Computed values

Compound & Symmetry & Method & Calculated least direct gap [eV] \\
\hline
CaTh2N2Se2 & R-3m & r2SCAN & 2.24 \\